DFT results

Zr4GeSb (P4/mcc)
functional: r2SCAN meta-GGA
nearest neighbours (Ge–Ge): 2.83 Å
nearest neighbours (Sb–Sb): 2.83 Å
nearest neighbours (Zr–Ge): 2.84 Å

C16H26B2N2O8 (P1)
functional: r2SCAN+rVV10
gap slope with pressure: -31.7 meV/GPa
calculated gap slope with log volume: 0.45 eV
calculated least direct gap slope with log volume: 0.45 eV
hydrostatic bulk modulus: 14.1 GPa